Crystal & Symmetry & Theory & Average energy of a set of vacancies [eV] \\
\hline
ZrMn4Al8 & I4/mmm & r2SCAN meta-GGA & 1.82 \\
MgNiAl4 intermetallic & Cmcm, #63 & r2SCAN meta-GGA & 0.97 \\
HfFeAl intermetallic & Cmcm, #63 & r2SCAN meta-GGA & 2.61 \\
scandium iron silicide (ScFe10Si2) & C2/m, #12 & r2SCAN meta-GGA & 1.83 \\